{"compound": "ZnPdLa₂", "space_group": "#11", "system": "point defect Ga_{Zn}, on 1 of 8 sublattice sites", "method": "r²SCAN+SOC", "density of states within about 0.4 eV of the Fermi level [states/eV per atom]": 0.908}
{"compound": "Ga₂Fe₄Mn₂C", "space_group": "#123", "method": "r²SCAN+rVV10", "density of states within about 0.4 eV of the Fermi level [states/eV per atom]": 0.564, "spin polarisation near the Fermi level [%]": -29.04, "largest spin moment on one atom [μB]": 3.021}